First-principles data

formula; space group; case; experiment; method; remark; result
B3 MgSe; -; -3% biaxial strain in the (001) plane; unstrained MgSe (rock salt, Fm-3m): refractive index = 2.44 (at 589 nm); HSE06+BSE; -; "reflectance at 589 nm 17.57 %; index of refraction at 589 nm 2.443"
Ti2TaAl3; Cmmm; -3.6% uniaxial strain along [100]; -; rSCAN; -; "reflectance at 589 nm 50.18 %; index of refraction at 589 nm 2.995; 589 nm extinction coefficient 2.844; index of refraction at 193 nm 2.118; 193 nm extinction coefficient 2.500"
tetragonal manganese molybdenum silicide (Mn5MoSi2); P-4m2, no. 115; -; -; DFT-PBEsol; -; "reflectance at 589 nm 56.12 %; index of refraction at 589 nm 3.840; 589 nm extinction coefficient 3.402; index of refraction at 193 nm 1.561; 193 nm extinction coefficient 2.079"
hexagonal Ga2Al3B3As8; P-6m2, no. 187; -; -; rev-vdW-DF2; -; "reflectance at 589 nm 35.47 %; index of refraction at 589 nm 2.414; 589 nm extinction coefficient 1.819; index of refraction at 193 nm 1.181; 193 nm extinction coefficient 2.251"
monoclinic francium rubidium potassium chloride (FrRbK2Cl4); P2/m, no. 10; on the lattice of CsRbK2Cl4; -; HSE06+BSE; -; "reflectance at 589 nm 6.971 %; index of refraction at 589 nm 1.718"
orthorhombic ZrNbCN; Pmma, no. 51; +1% biaxial strain in the (001) plane; -; LAK; -; "reflectance at 589 nm 39.37 %; index of refraction at 589 nm 2.295; 589 nm extinction coefficient 2.070; index of refraction at 193 nm 2.178; 193 nm extinction coefficient 2.289"
tetragonal YLu2Au3 intermetallic; P4/mmm, no. 123; -; -; OFR2; -; "reflectance at 589 nm 51.61 %; index of refraction at 589 nm 1.339; index of refraction at 193 nm 1.783; 193 nm extinction coefficient 2.055"
rhombohedral ordered GaAs0.875Sb0.125; R3, no. 146; on the lattice of In8As7Sb; -; DFT-PBEsol; -; "reflectance at 589 nm 49.66 %; index of refraction at 589 nm 3.566; 589 nm extinction coefficient 2.736; index of refraction at 193 nm 0.951; 193 nm extinction coefficient 2.237"
tetragonal Ti4RuAu intermetallic; P4/mmm, no. 123; +3.6% uniaxial strain along [001], other dimensions held; -; MS-PBEl; -; "reflectance at 589 nm 58.50 %; index of refraction at 589 nm 3.665; 589 nm extinction coefficient 3.683; index of refraction at 193 nm 1.128; 193 nm extinction coefficient 2.275"
CsICl6; R-3; -4.5% biaxial strain in the (0001) plane; -; hybrid DFT (HSE06); doubtful: two programs disagree under PBEsol; reflectance at 589 nm 14.28 %
tetragonal Hf4ZrRh intermetallic; P4/mmm, no. 123; +1% uniaxial strain along [001]; -; DFT (r2SCAN); -; "reflectance at 589 nm 49.73 %; index of refraction at 589 nm 3.054; 589 nm extinction coefficient 2.804; index of refraction at 193 nm 1.477; 193 nm extinction coefficient 2.181"
AuCu2GaS4; I-42m; -; -; DFT-PBEsol; -; "reflectance at 589 nm 4.636 %; index of refraction at 589 nm 1.481; 589 nm extinction coefficient 0.238; index of refraction at 193 nm 2.159; 193 nm extinction coefficient 1.468"
tetragonal ZrAg5 intermetallic; P4/mmm, no. 123; -; -; TPSS; -; "reflectance at 589 nm 73.84 %; index of refraction at 589 nm 1.376; 589 nm extinction coefficient 3.923; index of refraction at 193 nm 1.035; 193 nm extinction coefficient 1.468"
pyrochlore Bi2Ir2O7; -; +1.5% biaxial strain in the (111) plane; -; AM05; -; "reflectance at 589 nm 18.48 %; index of refraction at 589 nm 2.451; 589 nm extinction coefficient 0.343; index of refraction at 193 nm 1.708; 193 nm extinction coefficient 1.611"
orthorhombic Ni5ZnAl2 intermetallic; Cmmm, no. 65; -; -; DFT (r2SCAN); -; "reflectance at 589 nm 63.73 %; index of refraction at 589 nm 2.217; 589 nm extinction coefficient 3.755; index of refraction at 193 nm 1.737; 193 nm extinction coefficient 1.922"
tetragonal calcium copper telluride (CaCuTe2); P4/mmm, no. 123; on the lattice of CaAgTe2; -; DFT-PBEsol; -; "reflectance at 589 nm 36.14 %; index of refraction at 589 nm 2.953; 589 nm extinction coefficient 1.694; index of refraction at 193 nm 1.465; 193 nm extinction coefficient 1.828"
V2MoGe; Ama2; on the lattice of V2MoSi; -; DFT (r2SCAN); -; "reflectance at 589 nm 60.38 %; index of refraction at 589 nm 4.399; 589 nm extinction coefficient 3.906; index of refraction at 193 nm 1.723; 193 nm extinction coefficient 2.400"
orthorhombic strontium magnesium tin selenide (SrMgSn2Se4); Cmmm, no. 65; +1.5% biaxial strain in the (100) plane; -; r2SCAN-L; -; "reflectance at 589 nm 49.62 %; index of refraction at 589 nm 3.921; 589 nm extinction coefficient 2.629; index of refraction at 193 nm 1.523; 193 nm extinction coefficient 1.738"
tetragonal NiAg8 intermetallic; I4/mmm, no. 139; +2.25% shear strain between [001] and [100]; -; DFT-PBEsol; -; "reflectance at 589 nm 81.71 %; index of refraction at 589 nm 0.952; 589 nm extinction coefficient 4.125; index of refraction at 193 nm 1.000; 193 nm extinction coefficient 1.415"
monoclinic PdAuAg2In6 intermetallic; P2, no. 3; -; -; DFT-PBEsol; -; "reflectance at 589 nm 82.03 %; index of refraction at 589 nm 1.497; 589 nm extinction coefficient 5.204; index of refraction at 193 nm 0.592; 193 nm extinction coefficient 1.748"
trigonal ordered Ge0.5Sn0.5STe; P-3m1, no. 164; on the lattice of HfSnS2Te2; -; rev-vdW-DF2; -; "reflectance at 589 nm 47.00 %; index of refraction at 589 nm 2.647; 589 nm extinction coefficient 2.584; index of refraction at 193 nm 1.277; 193 nm extinction coefficient 1.796"
A15 Mo3Si; Pm-3n, no. 223; -3% biaxial strain in the (001) plane; -; rMS-RPBEl; -; "reflectance at 589 nm 58.27 %; index of refraction at 589 nm 4.375; 589 nm extinction coefficient 3.612; index of refraction at 193 nm 1.777; 193 nm extinction coefficient 2.761"
tetragonal Cu2MnGeS4; I-42m, no. 121; +2% biaxial strain in the (001) plane, other dimensions held; -; DFT-PBEsol; -; "reflectance at 589 nm 33.51 %; index of refraction at 589 nm 3.349; 589 nm extinction coefficient 1.110; index of refraction at 193 nm 2.047; 193 nm extinction coefficient 1.504"
SrCu2SiTe4; I222; -; -; DFT-PBEsol; -; "reflectance at 589 nm 39.65 %; index of refraction at 589 nm 3.984; 589 nm extinction coefficient 1.251; index of refraction at 193 nm 1.271; 193 nm extinction coefficient 2.150"